Computed values

With rVV10, we obtain for Sc2SnP [Cmcm] (remark: doubtful: it includes the strain energy of another functional's geometry) a formation enthalpy of -0.95 eV per atom.